Calculated properties

crystal & symmetry & system & theory & remark & mean electron effective mass [m_e] & experimental value \\
\hline
ZrPt2Se6 & C2/m & -1.2% biaxial strain in the (001) plane & TM & doubtful & 0.45 & - \\
monoclinic Ag3 O1 P1 S3 & Cm & - & DFT (r2SCAN) & - & 0.29 & - \\
rhombohedral Pb5 S1 Te4 & R$\bar{3}$m & (11$\bar{2}$0) plane strained biaxially by +2.25%, remaining dimensions unchanged & DFT-PBEsol & - & 0.13 & - \\
LiNbRhIn & F-43m & - & DFT (LDA) & - & 0.30 & - \\
orthorhombic As2 Zn1 & Pna2$_1$ & - & hybrid DFT (HSE06) & - & 0.44 & As2 Zn1 (monoclinic, P21/c): electron mass = 0.35 m_e \\
21H-SiC & P3m1 & (0001) plane strained biaxially by +2%, remaining dimensions unchanged & r2SCAN+D3(BJ) & - & 0.46 & unstrained SiC (α, wurtzite, P63mc): electron mass = 0.6 m_e \\
Rb2AgTlF6 & C2/m & -1% uniaxial strain along [100] & DFT-PBEsol & - & 0.51 & - \\
monoclinic As1 F1 O1 & Cc & +2% equibiaxial strain in (100) & HSE06+D3 & - & 0.86 & - \\
cinnabar (HgS) & - & - & optPBE-vdW & - & 0.73 & HgS (β, F-43m): electron mass = 0.028 m_e \\
tetragonal B7 N1 P6 & I$\bar{4}$m2 & +3% equibiaxial strain in (001) & r2SCAN-L & - & 0.36 & - \\
monoclinic Ag2 Cd1 Ge1 S3 Se1 & Cm & - & hybrid DFT (HSE06) & - & 0.16 & - \\
rhombohedral Hg1 Mg4 S1 Se4 & R3m & - & DFT-PBEsol & - & 0.12 & - \\
cubic Cs2 F6 K1 Rh1 & Fm$\bar{3}$m & - & optB88-vdW & - & 2.21 & - \\
tetragonal O4 S3 Te1 Ti4 & I4mm & fixed Zr$_4$O$_4$TeS$_3$ cell & r2SCAN+D3(BJ) & doubtful & 1.82 & - \\
Mg3N2 & P-3m1 & -1.5% biaxial strain in the (11-20) plane & BLYP & - & 0.19 & - \\
rhombohedral Al1 Ga3 O6 & R3 & +2% equibiaxial strain in (0001) & DFT-PBEsol & - & 0.25 & - \\
monoclinic C$_6$H$_3$Cl$_2$NO$_2$ & P2$_1$/m & external pressure of 2 GPa & PBEsol+D3 & - & 2.11 & - \\
CsRbCu4Cl4I2 & Pm & - & DFT (LDA) & - & 0.34 & - \\
orthorhombic Al1 B3 N1 P3 & Amm2 & - & GAM & - & 0.36 & - \\
orthorhombic Cs2 Mg1 Si1 & Cmcm & - & SOGGA & - & 0.39 & - \\
monoclinic C$_2$H$_8$N$_6$NiS$_2$ & P2$_1$/c & external pressure of 1 GPa & rVV10 & - & 2.53 & - \\
monoclinic As4 S3 Se2 & C2/c & -1.2% strain applied along the [100] axis & r2SCAN+D3(BJ) & - & 0.54 & - \\
MgHg2Be2Te5 & R3m & - & DFT-PBEsol & - & 0.08 & - \\
chalcopyrite ZnSiP2 & I-42d & -0.8% biaxial strain in the (110) plane & DFT-PBEsol & - & 0.34 & unstrained ZnSiP2 (I-42d): electron mass = 0.11 m_e (300 K, Hall effect) \\
CTe2 & Pbcn & - & GLLB-SC & doubtful & 0.82 & - \\
triclinic As1 I1 S1 & P$\bar{1}$ & - & rVV10 & - & 0.49 & - \\
C₅H₅ClIAs & P2₁/m & - & rVV10 & doubtful & 1.72 & - \\
Na2UO4 & Pbam & +1.5% shear strain between [010] and [100] & DFT (LDA) & doubtful & 7.99 & - \\
monoclinic CH$_7$P$_7$O$_4$ & Pc & +1% equibiaxial strain in (100) & HSE06+D3 & - & 2.42 & - \\
Al4PAsBiSb & Pm & - & DFT (LDA) & doubtful: the gap is so narrow that the bands may be inverted & 0.08 & - \\
orthorhombic Ca1 Pb1 Sr1 & Pnma & under +1.2% shear between [010] and [001] & DFT-PBEsol & doubtful: the gap is so narrow that the bands may be inverted & 0.14 & - \\
alpha-B$_2$O$_3$ & - & +1.5% strain applied along the [0001] axis & DFT (LDA) & - & 1.62 & - \\